Calculated properties

| Formula | Space group | System | Functional | Remark | Result |
|---|---|---|---|---|---|
| cubic SrTiO3 | Pm-3m | H on O's site | HSE06 | a further charge may be stable; this method missed its lab check | most positive stable charge state 1 e; lower limit of the stable charge states 0.00 e |
| ZnO | - | F-N pair (F(O)–N(O)), charge +1, spin 1/2, about Cs symmetry, nucleus: F with 4 Zn at 2.15 to 2.24 Å, part of the defect, 3.21 Å from the atom with the most spin | HSE06 | - | site spin magnetisation (Voronoi-cell integration) -0.002 electrons; p-orbital spin population in the atom's PAW sphere -0.001 electrons |
| SrRu2As2 | I4/mmm | r2SCAN structure | HSE06 + Boltzmann transport with a constant mean free path | not checked against measurements | three-axis average of the transverse orbital MR at a field-mean free path product of 100 T nm 0.36 %; three-axis average of the transverse orbital MR at a field-mean free path product of 1000 T nm 15 %; longitudinal orbital MR ratio [ρ(B) − ρ(0)]/ρ(0) at Bℓ = 100 T nm, three-axis mean 0.089 %; longitudinal orbital MR ratio [ρ(B) − ρ(0)]/ρ(0) at Bℓ = 1000 T nm, three-axis mean 2.5 % |
| Ta | Im-3m | freestanding 0.7-nm-thick (110)-oriented thin film, 3 monolayers, 300 K, transport along [1-1-1], projected onto atomic spheres | r²SCAN | - | fraction of the ballistic conductance carried by layer 1 from the top 39.1 %; fraction of the ballistic conductance carried by layer 2 from the top 21.9 % |
| isolated neutral S–Cr atom pair | - | lowest electronic state found, unrestricted calculation | scalar-relativistic r2SCAN | spin-contaminated, so the true ground state's may differ | net number of unpaired spins at a separation of 2 Å 4 |
| Si44N62H26 model of a-SiN:H with 20% hydrogen content | - | reaction Si-N + H2 → Si-H + H-N of one molecule with one Si-N bond, one representative bond, d(Si–N) = 1.71 Å, forming ∠Si–N–Si = 111° and 131°, attacked Si bound to 4 N, leaving N to 3 Si | PBE0-D3(BJ) on r2SCAN+rVV10 geometries | the glass is a bond-switching model; the highest of 2 saddles; the attacked bond doesn't fully break | calculated Γ-point band gap of the cell at the transition state 5.69 eV |
| GaN | - | interstitial Ir (Ir(i)), total spin moment of 0 μB in the +3 charge state and 1 μB in the +2 charge state, with a metastable structure in the +2 charge state | r²SCAN | one charge is never the lowest (negative U); the carrier changes its orbital on the way; such barriers missed their lab check, and real ones can be far lower | Marcus barrier for electron capture in charge state +3 0.02 eV; classical barrier to hole trapping by the defect in charge state +2, from configuration-coordinate curves 0.00 eV; Marcus barrier for valence-band hole capture by the +2 charge state 0.01 eV |
| pristine Co(0001) | - | reaction Ru(EtCp)2 → Ru(EtCp)* + EtCp* (Ru(EtCp)2 = bis(ethylcyclopentadienyl)ruthenium) at a full inhibitor layer of bis(dimethylamino)dimethylsilane (bound by SiMe2(NMe2)2 → SiC6H17N2* + ½ H2; 0.7 per nm²), 1.47 nm² slab cell, gas phase at 10 Pa | transition-state theory on r2SCAN+rVV10 | not checked against measurements; from a constrained structure, not a true saddle; the inhibitors move aside, over an unknown barrier; with estimated vibrations | base-10 logarithm of the Arrhenius A factor for reaction from the adsorbed precursor state in s⁻¹ at 250 °C 13.1; common logarithm of the forward reaction rate coefficient (per second, from the adsorbed state) at 250 °C 12.7 |
| Si(100)-(2×1) with two H atoms per dimer, one at each end | - | N atom (in C2H6N; bonded to 2 C, and to Si of the surface) of reacted Sn(NMe2)4 (split into C6H18N3Sn (on Si) and C2H6N (on Si)), at a coverage of 0.85/nm² | HSE06 ΔSCF on r2SCAN+rVV10 geometries | not checked against measurements; other products may be lower | ΔBE(N 1s) relative to N bound to 2 C and Sn in TDMASn vapor -0.65 eV |
| gas-phase dissociation ZrCl4(PMe3)⁻ → ZrCl3(PMe3) + Cl⁻ | - | - | ωB97M-V//ωB97X-D3(BJ) | not checked against measurements | E_diss at 0 K 2.48 eV |
| interstitial F at the (101)[010] symmetric tilt grain boundary in θ-CuAl2 | - | A = 0.92 nm² per solute | PBEsol | not checked against measurements; a lower structure of the clean boundary exists | change in Griffith work of interfacial separation per solute atom (Rice-Wang, negative if embrittling), solute at the energetically preferred site on either fracture surface -0.86 eV |
| the gas-phase dissociative electron attachment e⁻ + AlCl2(OSiMe3) → AlCl2⁻ + OSiMe3 | - | - | B2GP-PLYP-D3(BJ)//ωB97X-D3(BJ) | not checked against measurements | 0 K thermochemical limit for the reaction 3.54 eV |
| amorphous multicomponent oxide with In, Ga and Zn cations in a mole ratio of 1:3:6 | - | O atom (neighbours Ga at 1.83 Å (which has 4 O), Zn at 1.89 Å (4 O), Zn at 1.95 Å (4 O)), undefected host, quenched structure no. 2, broadening width 1 eV, energies corrected to reproduce the experimental peak in ZnO | LAK with a full core hole on r2SCAN geometries | such values missed their lab check; a learned potential made the glass | O K-edge absorption onset at a cross section of 0.25 Mb 532.27 eV; absorption-weighted mean photon energy ⟨E⟩ at the O K edge from 528 to 548 eV 538.64 eV; 1st peak energy in O K-XANES (of 3 peaks) 534.5 eV; O K-edge photoabsorption peak location (no. 2 of 3) 538.0 eV; position of the 3rd of 3 oxygen K-edge X-ray absorption peaks 547.1 eV |
| gas-phase dissociative ionization e⁻ + ZnEt(NHMe) → ZnEt + NHMe⁺ (rearranged) + 2 e⁻ | - | - | r2SCAN-D4//ωB97X-D3(BJ) | not checked against measurements | 0 K thermochemical limit for the reaction 9.15 eV |
| isolated neutral Kr–Lu atom pair | - | lowest electronic state found, unrestricted calculation | scalar-relativistic r2SCAN | - | expectation value of the S² operator with the atoms 2.4 Å apart 0.86; expectation value of the S² operator with the atoms 2.6 Å apart 0.91; expectation value of the S² operator with the atoms 2.8 Å apart 0.91; expectation value of the S² operator with the atoms 3 Å apart 0.90; expectation value of the S² operator with the atoms 3.25 Å apart 0.90; expectation value of the S² operator with the atoms 3.5 Å apart 0.89 |
| amorphous indium-gallium oxide (1:1 In:Ga) | - | nearest metal to an H on metal at an O vacancy holding two H (charge 0) | LAK ΔSCF on r2SCAN geometries | not checked against measurements; a learned potential made the glass; some sites include a lasting rearrangement of the glass | Ga 2p core-level shift (CLS) averaged over 6 Ga sites and referenced to the mean Ga binding energy in the defect-free film -0.11 eV; lowest Ga 2p binding energy shift among 6 Ga sites with respect to the Ga average in the defect-free film -0.41 eV; Ga 2p BE shift vs. the defect-free film's Ga mean (highest of 6 sites occupied by Ga) 0.12 eV; 1-standard-deviation spread of the Ga 2p XPS chemical shift over the 6 sites at which that atom is gallium 0.21 eV |
| ScRu3C | Pm-3m | orientation-averaged, single crystal, diffuse surface scattering (p = 0) | PBEsol + a Boltzmann size-effect model | not checked against measurements; its bulk resistivity comes from a calculation that missed its lab check | ρ(295 K) of a square wire, w = h = 5 nm 43.1 μΩ·cm; ρ(295 K) of a square wire, w = h = 10 nm 30.0 μΩ·cm; ρ(295 K) of a square wire, w = h = 20 nm 23.4 μΩ·cm; ρ(295 K) of a square wire, w = h = 50 nm 19.5 μΩ·cm |
| CaRhIn4 | Pmma | crystal structure from r²SCAN, cell edges b, c, a in order of increasing length | r2SCAN+SOC + Boltzmann transport with a constant relaxation time | the same calculation in r2SCAN missed its lab check on Hall coefficients for a constant mean free path | ordinary Hall coefficient R_0 at 295 K in a weak field parallel to a (negative for electron-like carriers) 7.96 ×10⁻¹⁰ m³/C; ordinary low-field Hall coefficient R_H for B ∥ b at 295 K (negative for electrons) 13.4 ×10⁻¹⁰ m³/C; low-field ordinary R_H (295 K, H ∥ c) 8.10 ×10⁻¹⁰ m³/C; direction-averaged initial slope dρ_H/dB of the ordinary Hall resistivity at 295 K (negative if electron-like) 9.81 ×10⁻¹⁰ m³/C |
| cobalt impurity at the CSL Σ9 (221)[1-10] symmetric tilt boundary in fcc copper | - | Cu-site substitution, d = 1.6 Å from the GB plane, GB area per solute 0.77 nm² | r²SCAN | this method missed its lab check | segregation energy ΔE_seg from a bulk Cu substitutional site (negative if bound) 0.09 eV |
| TiSi2 | Fddd | jump of one matrix silicon atom into an adjacent vacant silicon site, jump length 2.52 Å, fractional displacement (0.25, 0.07, 0.25), axes set so that a < b < c | r²SCAN | not checked against measurements | energy barrier E_b 0.75 eV |
| amorphous HfO2 with 6.7 OH/nm² | - | reaction O-H* + Hf(MeCp)2Me2 → O-Hf(MeCp)Me2* + MeCpH (Hf(MeCp)2Me2 = dimethylbis(methylcyclopentadienyl)hafnium) at a full inhibitor layer of aniline (bound by aniline + OH* → C6H6N* + H2O; 4.2 per nm²), cell footprint 1.19 nm² | r2SCAN+rVV10 | not checked against measurements; from a constrained structure, not a true saddle; one patch of a glass that a learned potential made | transition-state energy relative to the separated reactants 5.88 eV; TS energy on the inhibited surface relative to that on the uninhibited surface, each at its best site 5.93 eV |
| dissociation of adsorbed SiFN(CH3)2 into adsorbed N(CH3)2 and SiF on the Si-terminated NbSi2(10-12) surface | - | - | rev-vdW-DF2 | not checked against measurements | reaction energy relative to isolated adsorbed species, without coadsorbate interactions -0.36 eV |
| Ru(0001) with Cu on 1/4 of the lattice sites of the first layer | - | - | r2SCAN+rVV10 | the slab's magnetism may be an artefact; the added element's arrangement is assumed | ε_d − E_F of surface-layer Cu -2.68 eV; ε_d − E_F of surface-layer Ru -1.52 eV |
| the gas-phase reaction RhI → Rh + I | - | - | PBE0-D3(BJ) | not checked against measurements; spin-orbit coupling is treated only roughly; a ground state's spin is unsure | bond dissociation enthalpy at 298 K 285.6 kJ/mol; reaction entropy change at 298 K, 1 bar 93 J/(mol K) |